Computed values

According to r²SCAN, a Sc–N defect pair (Sc_Al–N_i) in w-AlN (charge 0, Cs symmetry, local vibrational mode: the only one, mainly a stretch of N-N) has a mode kinetic energy fraction on N at 1.35 Å from the defect's N of 0.50, a fraction of the mode's kinetic energy localized on the defect's N atom of 0.48 and a polar angle θ of the displacement relative to c (defect N) of 83 degrees. At the binary-encounter-Bethe (BEB) theory on G0W0 levels//ωB97X-D3(BJ) level, gaseous MoCpCl(CO)2 (name: dicarbonylchloro(cyclopentadienyl)molybdenum) (remark: not checked against measurements; a ground state's spin is unsure) shows a maximum total electron-impact ionization cross section of 26.9 Å² and an electron ionization (EI) cross-section peak energy of 75 eV. According to RPBE//rev-vdW-DF2, RhCl(PF3)2* on Rh(100) (remark: the same calculation in rev-vdW-DF2 missed its lab check on binding energies; a bond is so stretched that an adsorbate may be little more than its pieces; some starts fell apart, so it may be short-lived) has an adsorption Gibbs free energy ΔG_ads(T, p) at T = 200 °C and p = 10 Pa, harmonic approximation of -0.75 eV, an adsorption Gibbs free energy ΔG_ads(T, p) at T = 300 °C and p = 10 Pa, harmonic approximation of -0.48 eV and an adsorption Gibbs free energy ΔG_ads(T, p) at T = 400 °C and p = 10 Pa, harmonic approximation of -0.21 eV. According to r²SCAN+rVV10, the band of the O-H stretch of weakly hydrogen-bonded OH bonded to Si (the lower in wavenumber of 2 such; one mode per cell) at the reacting site before the step Al-O-H* + HfCl4 → Al-O-HfCl3* + HCl (earlier: AlMe3 monomer binds at O-H and loses Me as CH4, then H2O replaces the grafted group's Me with OH, releasing CH4 (twice)) on α-cristobalite SiO2(101) with 4.9 single silanols per nm² (1.6 nm² cell) (remark: not checked against measurements) has a surface-normal component of the infrared intensity per cell of 16 km/mol.